{"compound": "tetragonal Sn4ZnPt3La2", "space_group": "P-4m2, no. 115", "system": "(001) in-plane biaxial strain of -1.5%", "method": "r2SCAN", "remark": "doubtful", "strain-induced change in total energy [meV per atom]": 2.317}
{"compound": "LiFeBr2I2", "space_group": "C2", "system": "-1.5% biaxial strain in the (001) plane", "method": "PBEsol+SOC", "highest spin magnetic moment among all atomic sites [μ_B]": 3.583, "highest atom-resolved orbital moment mL in absolute value [μ_B]": 0.099}
{"compound": "cubic Pb2Ir", "space_group": "Fm-3m, no. 225", "method": "LAK", "near-Fermi-level density of states (DOS, window half-width ≈ 0.2 eV) [states/eV per atom]": 0.416, "⟨vF⟩ [10⁵ m/s]": 7.436}
{"compound": "orthorhombic Sn4InCa", "space_group": "Immm, no. 71", "method": "r2SCAN", "heat of formation [eV per atom]": -0.21}